DFT results

Crystal	Symmetry	Theory	Incompressibility [GPa]
cubic WZr3N6	Ia-3	r²SCAN	235
monoclinic CsB2C4N	C2/c	r2SCAN+rVV10	100
orthorhombic AcRbSiO4	Pnma	r²SCAN	92
orthorhombic ordered Hf0.75Zr0.25Ni	Imm2	r²SCAN	158